DFT results

a-GeSbSe (atomic ratio Ge:Sb:Se = 10:33:57) was studied in r2SCAN with HSE06's shift (remark: a learned potential made the glass; this method failed a lab check: Tauc gap, between like materials), where its computed Tauc optical gap equals 1.313 eV.
a-In–Ge–Ga–O (20.1 at.% In, 10.6 at.% Ge, 7.2 at.% Ga and 62.1 at.% O) was studied in r2SCAN+rVV10 (remark: a learned potential made the glass; this method failed its lab check; its conductivities tend to be low), where its κ$_{AF}$ at 600 K equals 0.809 W m⁻¹ K⁻¹.
Within r2SCAN+rVV10, amorphous Ge39As29Te32 (remark: a learned potential made the glass) is found to have a volumetric mass density of 5.29 g/cm3.
Within DFT (r2SCAN), a-Al–La–Si–O (22.8 at.% Al, 13 at.% La, 3.5 at.% Si and 60.7 at.% O) (remark: a learned potential made the glass) is found to have a form. energy of -3.326 eV atom⁻¹.